{"compound": "Zr4Nb2SiCN4", "space_group": "Cm, No. 8", "method": "r2SCAN", "remark": "doubtful: it includes the strain energy of another functional's geometry", "E_mix (ref. Zr2NbCN2 and Zr2NbSiN2, both Cm) [meV atom⁻¹]": 54.59}